First-principles data

rev-vdW-DF2 run on Ru(EtCp)(dmpd) adsorbed on Ru(0001) precovered with 1.3 dmpd per nm², 1.59 nm² cell, dmpd: 2,4-dimethylpentadienyl (remark: this method missed its lab check on clean surfaces; it binds differently on the clean surface) finished: E_ads − E_ads(clean surface), positive if weaker = 0.33 eV